DFT results

TaRuIrAl (Pmmm) by vdW-DF-cx -> density of states within about 0.2 eV of the Fermi energy 0.486 states/eV per atom, average v_F 4.849 10⁵ m/s
HfTi5In2 (Cmmm) by PBEsol -> B_0 115 GPa
half-Heusler TiIrAs, at 2 GPa by vdW-DF-cx (remark: without LO-TO splitting) -> highest optical phonon frequency at Γ 260 cm⁻¹
CaSn2Br6 (R-3m, #166) by HSE06 -> calculated E_g 2.8 eV
IrSbP (P2_1/c, #14), +1.5% biaxial strain in the (001) plane by mTASK -> calculated minimum direct band gap 1.215 eV
RbKPdBr4 (Pmmm, #47), +2.25% shear strain between [001] and [100] by PET-OMAD-S+D3(BJ) (machine-learned potential) -> strain energy 0.540 meV atom⁻¹, shearing stress 0.238 GPa
In4NAs3 (Amm2, #38) by HSE12+SOC -> V/N 25 A^3/atom
Hg3Se2Cl2 (I2_13, #199), on the lattice of Hg3Te2Cl2 by HISS+SOC -> calculated E_g 3.3 eV; vs lab value: unstrained Hg3Se2Cl2 (I213): band gap = 3.2 eV
Cu2HgSiS4 (Pc, #7) by CAM-B3LYP -> calculated minimum direct band gap 4.779 eV
ordered Zr2In0.5Ga0.5 (C2/m, #12) by PBEsol -> B_0 107 GPa
ε-Bi2O3 (Pccn, #56), +3% biaxial strain in the (100) plane, other dimensions held by optB86b-vdW -> calculated minimum direct band gap 2.388 eV; vs lab value: unstrained Bi2O3 (β, tetragonal, P-421c): band gap = 2.58 eV
HfZr2Se6 (P-31m) by BEEF-vdW -> E_f -1.3 eV per atom
CuAg3 (Pm-3m, #221) by HSE06 (remark: doubtful) -> average v_F 11.29 10⁵ m/s
HfTiSi2S8 (I-4m2, #119) by PBE0 -> calculated E_g 2.5 eV
Ca2PtAu5Al4 (Cmmm, #65) by PBEsol -> VRH shear modulus G 44.64 GPa, Young's modulus (Voigt–Reuss–Hill average) 118.1 GPa, max. Γ phonon freq. (computed cell) 358.4 cm⁻¹, Poisson's ratio ν_H in the Hill approximation 0.323, polycrystalline longitudinal elastic wave velocity v_l 4.120 km/s, shear sound speed (polycrystalline) 2.106 km/s
Al4PAsSb2 (I-4, #82) by PBEsol -> shear sound speed (polycrystalline) 3.036 km/s, Debye temperature (elastic) 343.8 K
hexagonal WSi2, +1% uniaxial strain along [1-100] by r2SCAN (remark: doubtful: the gap is so narrow that the bands may be crossed or inverted) -> calculated E_g 0.1 eV; vs lab value: WSi2 (hexagonal, P6222): band gap = 0.4 eV (film, resistivity vs temperature)
ZnAl2GeN4 (I-42m, #121) by r2SCAN -> calculated E_g 3.4 eV
TiV2Ru (F-43m, #216), at 3 GPa by HISS (remark: without LO-TO splitting) -> highest optical phonon frequency at Γ 315 cm⁻¹
GaAl4N2P3 (I-4m2, #119), -2.4% biaxial strain in the (001) plane by PET-OMat-S (machine-learned potential) -> V/N 16 A^3/atom
KMgAs (P4/nmm, #129) by r2SCAN -> max. Γ phonon freq. (computed cell) 301.7 cm⁻¹
Pt2ZnCu5 (I4/mmm) by SOGGA -> density of states within about 0.2 eV of the Fermi energy 0.236 states/eV per atom
CuRh2Al4 (Cmmm, #65) by rev-vdW-DF2 -> E_f -0.7 eV per atom
BaSrCaWO6 (I-4, #82) by TASK -> calculated E_g 4.0 eV
Sn2PbSi (P-6m2, #187), -1% uniaxial strain along [0001] by HSE06 -> softest optical mode frequency at q = 0 (negative if unstable) 21.69 cm⁻¹
Sc2O2S (Immm, #71) by HSE06+BSE -> lowest direct exciton binding energy 0.519 eV, excitation energy of the lowest-lying bright excitonic state 3.706 eV, 589 nm refractive index with excitonic contributions included 2.463
VW2CN2 (C2) by rMGGAC (remark: doubtful: the run may have ended in a false, metastable or unconverged electronic or spin state) -> density of states within about 0.2 eV of the Fermi energy 0.357 states/eV per atom
Cd3MgSTe3 (P3m1, #156) by r2SCAN -> harmonic mean of the directional hole effective masses 0.309 mₑ
TiRhCu2 (I4/mmm, #139) by r²SCAN+rVV10 -> calculated E_g 0.0 eV
ScGaAlN3 (P3m1, #156), +0.75% biaxial strain in the (0001) plane by PBEsol on HSE06 bands+SOC -> electron mobility (directional average, 300 K) 206.0 cm²/(V s), average electron mobility μ_e parallel to the strain plane at 300 K 209.7 cm²/(V s), electron drift mobility at 300 K, perpendicular to the strain plane 198.7 cm²/(V s), hole mobility at 300 K averaged over x, y and z 103.6 cm²/(V s), average hole mobility in the strained plane at 300 K 33.86 cm²/(V s), μ_h (300 K, perpendicular to the strained plane) 243.2 cm²/(V s)
MgTaCu2 (P4/mmm, #123) by r2SCAN -> V/N 15 A^3/atom
GaBiSbInO6 (R3, #146), at 2 GPa by r2SCAN -> static ε_r 19